First-principles data

the intermediate that forms as HF cleaves the Si–Ge bond of an aqueous SiH2(GeH3)-GeH3 cluster representing SiGe (1 further explicit water, etchant at 1 mol/L, associative path; at this point: adduct) was studied in B3LYP-D4/C-PCM, where its r(Si–Ge_leaving) equals 2.669 angstrom, its new Si–F bond length equals 1.744 angstrom and its bond angle between the newly attached and departing groups equals 176 °.

the third transition state in the aqueous cleavage of the Si-Ge bond of SiH2-Ge on an edge of a ten-atom cage cut from silicon and capped with H, as on a (100) face, with Si elsewhere (a cluster model of SiGe) by HF (3 further explicit waters, etchant at 1 mol/L, associative path; at this point: 2 H transfers) was studied in B3LYP-D4/C-PCM, where its r(Si–Ge_leaving) equals 3.664 angstrom and its modulus of the imaginary frequency ωi equals 971 cm^-1.

Within B3LYP-D4/C-PCM, the third TS in the aqueous-phase cleavage of the Si-Ge bond of Si(GeH3)3-GeH3 (a cluster model of SiGe) by OH⁻ anion with N(CH3)4⁺ cation (3 further explicit waters, etchant at 1 mol/L, its parts already together, associative path; at this point: H transfer) is found to have a r(Si–Ge_leaving) of 4.154 angstrom and a modulus of the imaginary frequency ωi of 1375 cm^-1.

Within B3LYP-D4/C-PCM, TS2 (aqueous Si–Ge cleavage by HF2⁻, SiF3-Ge(GeH3)3 cluster model of SiGe) (3 further explicit waters, etchant at 1 mol/L, associative path; at this point: Si-F forms and H transfer) is found to have a r(Si–Ge_leaving) of 2.422 angstrom, a modulus of the imaginary frequency ωi of 103 cm^-1, a forming Si–F bond distance of 2.423 angstrom and an angle between the forming bond and the leaving-group bond of 82 °.

Within B3LYP-D4/C-PCM, the first transition state in the aqueous oxidation of the Si-Ge bond of SiH2(OH)-GeH3 (a cluster model of SiGe) by H2O2 with HCl (3 further explicit waters, etchant at 1 mol/L, its parts already together, multistep oxidation; at this point: Si-O forms and 2 H transfers) is found to have a r(Si–Ge_leaving) of 2.396 angstrom, a modulus of the imaginary frequency ωi of 518 cm^-1, a forming Si–O bond distance of 2.258 angstrom and an angle between the forming bond and the leaving-group bond of 88 °.